Simulation summary

r²SCAN+rVV10 with HSE06 band edges gives a vacancy on the W sublattice in ordered W0.5Mo0.5Se2 (P-6m2, #187) (remark: further charges may be stable) an ε(+/0) − Ev of 0.05 eV, an Ec − ε(+/0) of 1.37 eV, an ε(0/−) − Ev of 0.59 eV, an Ec − ε(0/−) of 0.83 eV, an ε(−/2−) − Ev of 1.03 eV and an Ec − ε(−/2−) of 0.39 eV. r²SCAN with HSE06 band edges gives Mg on La's site in La4Si2O7S3 (I41/amd) (site 16h at 0 0.01 0.34) (remark: further charges may be stable) an ε(+/−) − Ev of 0.89 eV and an Ec − ε(+/−) of 2.86 eV. r2SCAN meta-GGA gives an O interstitial next to a N interstitial in 4H-silicon carbide (remark: N_i–O_i can rearrange into a lower defect; at or just beyond a band edge in HSE06) an ε(−/3−) − Ev of 2.64 eV. HSE06 hybrid DFT gives a vacancy on the O sublattice next to a N-on-O substitution in IGZO (P2/m, #10) (atomically ordered alloy) an ε(2+/+) − Ev of 1.02 eV, an Ec − ε(2+/+) of 1.96 eV, an ε(+/−) − Ev of 2.86 eV and an Ec − ε(+/−) of 0.12 eV. PBE0 gives a S-on-O substitution next to a Hf-on-Si substitution in low quartz (silica) an ε(+/0) − Ev of 2.53 eV. r²SCAN with HSE06 band edges predicts that an In-on-Cd substitution in ordered Mg0.5Hg0.25Cd0.25S (I-42m, #121) has an ε(+/0) − Ev of 2.55 eV and an Ec − ε(+/0) of 0.04 eV. DD-RSH-CAM predicts that Zn vacancy in Zn2AlO2N (Cmc21) (remark: further charges may be stable) has an ε(4+/2+) − Ev of 0.66 eV, an Ec − ε(4+/2+) of 3.75 eV, an ε(2+/0) − Ev of 1.01 eV, an Ec − ε(2+/0) of 3.40 eV, an ε(0/−) − Ev of 1.57 eV and an Ec − ε(0/−) of 2.83 eV. r²SCAN with HSE06 band edges predicts that a H interstitial in BeZnGe2As4 (I-4, #82) has an ε(+/−) − Ev of 0.84 eV and an Ec − ε(+/−) of 0.46 eV. HSE06 hybrid DFT gives a Li interstitial in palladium tetrafluoride (Fdd2, #43) (remark: further charges may be stable) an ε(+/0) − Ev of 1.84 eV and an Ec − ε(+/0) of 1.14 eV. r²SCAN with HSE06 band edges predicts that F on O's site in ScVO4 (Cmcm) (site 8f at 0 0.24 0.04) (remark: further charges may be stable) has an ε(+/0) − Ev of 3.35 eV and an Ec − ε(+/0) of 1.28 eV. r²SCAN with HSE06 band edges predicts that a Mo-on-Ta substitution in Ta2Pt3Se8 (Pbam, #55) (remark: further charges may be stable) has an ε(+/0) − Ev of 0.81 eV and an Ec − ε(+/0) of 0.36 eV. r2SCAN meta-GGA predicts that a vacancy on the Hf sublattice next to a W-on-Hf substitution in ordered Hf0.5Zr0.5O2 (Pc, #7) (atomically ordered alloy) (remark: W_Hf–v_Hf(-5) may not be converged; some electrons of W_Hf–v_Hf(-7) may be the host's own; W_Hf–v_Hf(-7) may not be converged; W_Hf–v_Hf can rearrange into a lower defect; a level of W_Hf–v_Hf may be missing) has an ε(5−/7−) − Ev of 4.45 eV.